Within SCAN, a two-dimensional crystal of antimony(III) sulfide is found to have a VBM depth below vacuum of 6.05 eV.

A two-dimensional crystal of H1 O3 P1 Sn1 (in-plane uniaxial ε = +2.25%, ⊥ shortest lattice translation) was studied in GGA-PBEsol, where its VBM depth below vacuum equals 6.07 eV.

Within HSE06@PBE, a sheet of HfZr2S6 (+0.75% uniaxial strain in its plane, at right angles to a shortest lattice vector) is found to have a VBM depth below vacuum of 6.91 eV.

A two-dimensional crystal of Bi2 Ge1 Te4 was studied in vdW-DF-cx (remark: doubtful), where its VBM depth below vacuum equals 5.32 eV.

A two-dimensional crystal of Mo1 S7 Te1 W3 (ε_biax = +1.2% in plane) was studied in PW91 (remark: doubtful), where its VBM depth below vacuum equals 5.25 eV.

Within PBE+SOC, a two-dimensional crystal of As1 S1 Sb1 Te2 (ε_biax = +2% in plane) is found to have a VBM depth below vacuum of 5.02 eV.

Within optB86b-vdW, a two-dimensional crystal of In1 Sb1 Se3 (remark: doubtful) is found to have a VBM depth below vacuum of 5.98 eV.

A two-dimensional crystal of S1 Se1 Zr1 was studied in HSE06@PBE, where its VBM depth below vacuum equals 6.23 eV.

A two-dimensional crystal of cobalt dibromide (ε_biax = -1.5% in plane) was studied in MS2, where its VBM depth below vacuum equals 6.37 eV.

A sheet of Cd3ZnF8 was studied in HSE06@PBE, where its VBM depth below vacuum equals 10.41 eV.

Within PBEsol0, a two-dimensional crystal of S1 Sb6 Se4 Te4 (remark: doubtful) is found to have a VBM depth below vacuum of 5.87 eV.

A two-dimensional crystal of Bi3 Sb1 Te6 (-2.4% uniaxial strain along the shortest lattice vector) was studied in GGA-PBE, where its VBM depth below vacuum equals 5.20 eV.

A sheet of WSeTe was studied in r²SCAN, where its VBM depth below vacuum equals 4.99 eV.

Within HSE, a two-dimensional crystal of molybdenum(IV) sulfide is found to have a VBM depth below vacuum of 6.41 eV.

Within GGA-PBE, a two-dimensional crystal of I2 Nb1 Se1 (ε_biax = +2.4% in plane) is found to have a VBM depth below vacuum of 5.13 eV.

Within GGA-PBE, a two-dimensional crystal of Pb1 Se2 Sn1 (remark: doubtful) is found to have a VBM depth below vacuum of 4.09 eV.

A sheet of PtSe2 (+2.4% uniaxial strain in its plane, at right angles to a shortest lattice vector) was studied in GGA-PBE, where its VBM depth below vacuum equals 5.67 eV.

A two-dimensional crystal of As1 Se3 Sn1 was studied in GGA-PBEsol, where its VBM depth below vacuum equals 5.14 eV.

Within GGA-PBEsol, a two-dimensional crystal of germanium(II) sulfide (in-plane uniaxial ε = -0.8%, ⊥ shortest lattice translation) is found to have a VBM depth below vacuum of 4.55 eV.

Within r²SCAN, a sheet of WMoS4 (on the lattice of WMoSe4) is found to have a VBM depth below vacuum of 5.78 eV.

A two-dimensional crystal of Bi1 Sb1 Se1 Te2 was studied in GGA-PBEsol (remark: doubtful), where its VBM depth below vacuum equals 5.31 eV.

Within GGA-PBE, a two-dimensional crystal of bismuth trisulfide is found to have a VBM depth below vacuum of 6.46 eV.

Within GGA-PBE, a two-dimensional crystal of Hf2 S2 Se4 Zr1 (ε_biax = +1% in plane) is found to have a VBM depth below vacuum of 5.81 eV.

Within DFT-LDA, a sheet of ScTeCl (+2.4% uniaxial strain in its plane, at right angles to a shortest lattice vector) is found to have a VBM depth below vacuum of 7.08 eV.